DFT results

| Crystal | Space group | Case | Functional | Remark | Result |
|---|---|---|---|---|---|
| CoClI | - | nanosheet | DFT-PBE | - | net spin moment 0.87 μB per atom |
| NbW₂MoSi₈ | Cmmm | (100) biaxial strain, ε∥ = +3%, ε⊥ = 0 | DFT-PBEsol | - | elastic strain energy 40.08 meV atom⁻¹; mean in-plane stress σ∥ (positive = tensile) 14.72 GPa |
| ordered NbAs₀.₅P₀.₅ | Cm | - | DFT (LDA) | - | volume per atom 16.2 Å^3/atom |
| KInH₂Se₂ | Pm | - | DFT-PBEsol | - | average distance from the Se site to its first coordination shell 1.500 angstrom |
| Ni₃PtSi₄ | Pm | [001] axis strained uniaxially by -2.4% | DFT-r2SCAN | - | longest Si–neighbour distance in the first coordination sphere 2.777 angstrom; mean ε_trans 0.773 % |
| Sr₂PtTeO₆ | I4/m | - | DFT-PBE | doubtful: it includes the strain energy of another functional's geometry | ΔHf -1.56 eV per atom |
| Ba₂PbSnH₈ | P4mm | - | PET-MAD-S 1.6+D3(BJ) (machine-learned potential) | - | wavenumber of the lowest-lying optical phonon at the Brillouin zone centre (negative if imaginary) -773.4 cm^-1 |
| BaSrHf₂O₆ | P4/mmm | -1% isotropic strain within the (001) plane | PET-OMAD-S (machine-learned potential) | - | volume per atom 13.8 Å^3/atom |
| β-tritin tetranitride | P6₃/m | (0001) biaxial strain, ε∥ = +3%, ε⊥ = 0 | DFT-PBEsol | without LO-TO splitting | highest phonon wavenumber at q = 0 (without LO–TO splitting) 697 cm^-1 |
| Ti₂Pt₂GeSi | R3m | - | optB88-vdW | - | hole effective mass mh* harmonically averaged over directions 0.707 m0 |
| CdPbSSe | R3m | (101̄0) biaxial strain, ε∥ = +2%, ε⊥ = 0 | rev-vdW-DF2 | - | elastic strain energy 7.620 meV atom⁻¹; mean in-plane stress σ∥ (positive = tensile) 2.215 GPa |
| RbCoNiF₆ | Imma | - | DFT-r2SCAN | - | largest local spin magnetic moment μ_spin 3.170 Bohr magnetons |